First-principles data

Hf(10-10)/4H SiC(10-10) / r2SCAN+rVV10 (remark: this method failed a lab check: work of separation) / work of interfacial separation: 4.37 J/m^2
cubic V$_2$SiO$_4$ (Fd-3m, #227) / r2SCAN / maximum on-site magnetic moment: 2.05 μB / net magnetization: 0.00 T / energy by which FM order is favored over the best competing order: -448 meV per magnetic atom